Simulation summary

Within r²SCAN+rVV10, RuPt in P$\bar{6}$m2, No. 187 is found to have a N(E) within ~0.2 eV of E$_{F}$ of 1.343 states/eV per atom and a Fermi-surface average of v$_{F}$ of 3.648 10⁵ m/s.

A two-dimensional (2D) nanosheet of ordered PtS$_{0.5}$Se$_{1.5}$ in Pm, No. 6 (layer count 2) was studied in LDA (remark: doubtful), where its ionisation energy equals 5.18 eV.

HfWO$_{4}$ in Cmmm, No. 65 was studied in r2SCAN, where its unit-cell parameter a equals 6.764 Å, its length of lattice vector b equals 6.934 Å, its c equals 3.049 Å, its density equals 9.900 g/cm³, its nearest-neighbor distance averaged over all atoms equals 2.031 Å and its shortest nearest-neighbor distance equals 2.004 Å.

Within PET-OMAD-S (machine-learned potential), RhAuPb$_{4}$ in I422, No. 97 is found to have an average volume per atom of 23.4 Å³ per atom.

Within r2SCAN, a neutral Hf-on-Ti antisite in HfTi2NbN4 in P-1 (32-atom cell) (remark: doubtful: the cells may differ in a second way, such as a distortion that only some of them made, so their differences needn't come from the stated change) is found to have a N(E) within ~0.4 eV of E$_{F}$ of 0.350 states/eV per atom.

Within r2SCAN, Ti3HfCN3 in R3m is found to have a N(E) within ~0.4 eV of E$_{F}$ of 0.348 states/eV per atom.

Within PBEsol, a (11$\bar{2}$0) slab of SnSi$_{2}$Ge$_{3}$ in P3m1, No. 156 (4.1 Å thick hydrogen-passivated film) is found to have an electron affinity χ of 2.78 eV.

Within PBE+D3(BJ), a two-dimensional (2D) nanosheet of HfSSe in P3m1, No. 156 (layer count 2) is found to have a cleaving energy of 0.43 J m-2.